Simulation summary

Task: estimate the GGA-PBEsol result for Rh-site Ti at the [1-10] symmetric tilt Σ3 (111) grain boundary in CsCl-type RhAl (one impurity atom per 0.61 nm²) (remark: not checked against measurements).
Answer: impurity segregation energy at the most favourable site with respect to a substitutional lattice site in bulk RhAl (negative = exothermic) -1.17 eV